Computed values

Calculations on Pt₂Co₃Re₃ (P6̄m2, No. 187) with DFT-PBEsol yield a volume of 13.1 Å³/atom.
With DFT-PBE, we obtain for rutile titanium dioxide (P4₂/mnm, No. 136) (uniaxial strain ∥ [001]: +2%) a mean transverse strain of -0.688 %.
With optB88-vdW, we obtain for In8Te2Se3S3 (P3m1) a calculated smallest direct gap of 0.201 eV.
Calculations on CeCrAsS (P4/nmm) with HSE03 yield a calculated band gap of 0.00 eV.